First-principles data

CoNi9 (Cmcm) was studied in r2SCAN, where its total magnetic moment per atom equals 0.85 μB/atom. Experimentally, Co0.1Ni0.9 (alloy, fcc, Fm-3m) has a saturation moment per atom of 0.712 μB (298 K). Si on Ge's site in ilmenite-type MgGeO3 (R-3) was studied in r2SCAN, against HSE06's band edges, where its donor ionization energy equals 4.83 eV and its trap depth of the deepest defect level, relative to the nearest band edge equals 1.11 eV. Within r2SCAN, HfTa2Co2CuInSn2 (Imm2) is found to have a mass density of 11.02 g cm⁻³ and a cohesive energy per atom of 5.14 eV per atom. Within HSE06, Mg3MnO5 (#12) is found to have a total magnetic moment per atom of 0.00 μB/atom. Within r2SCAN, TiWB2 (Cmcm) is found to have a shear modulus of 222 GPa and a Young's modulus of 531 GPa. CsS12Zr14 (#65) (compare: mixture) was studied in RPBE against the same mixture relaxed again, where its RPBE formation energy with respect to the mixture of competing phases equals 40 meV atom⁻¹. Within r2SCAN+D4, MoTe2 (P-62c) is found to have a total magnetic moment per atom of 0.00 μB/atom. AsGa4P2Sb (#7) was studied in HSE06, where its theoretical electronic band gap equals 1.51 eV.